First-principles data

InGa3O6 (P-3m1) / r2SCAN meta-GGA / formation energy: -1.97 eV per atom
Cd2AlSbSe2 (R3m) / r2SCAN+rVV10 / net magnetic moment: 0.00 μB per atom